Calculated properties

With MACE-MPA-0 (machine-learned potential), we obtain for Sc$_5$Rh$_4$Pd (P4/mmm) a heat of formation of -1.00 eV per atom.
With SCAN, we obtain for Mo2CoNi2Si4 (P3m1) (remark: doubtful: it includes the strain energy of another functional's geometry) a heat of formation of -0.08 eV per atom.
Calculations on SnTi3C2Se2 (P3m1) with RPA@r²SCAN yield a heat of formation of -0.69 eV per atom.
With r2SCAN, we obtain for La$_3$SnC$_2$ (I4/mmm) a heat of formation of -0.27 eV per atom.